compound, space group, functional, remark, formation energy [eV atom⁻¹]
Mn3CoSn8, P422, optB86b-vdW, doubtful: it includes the strain energy of another functional's geometry, 0.00
Zn2Hg2SeS3, P1, HSE06 hybrid DFT, -, -0.51
SrIrF6, R-3, r2SCAN meta-GGA, doubtful: it relaxed to a cell whose proportions differ from the given one's by over 8%, -2.65
monoclinic In3Al2Bi2, No. 12, DFT-LDA, -, 0.08